Computed values

Zn₂HgSe₂Te in No. 8 | DFT-PBEsol (remark: doubtful: it relaxed to a cell whose proportions differ from the given one's by over 8%) | formation energy: -0.4 eV/atom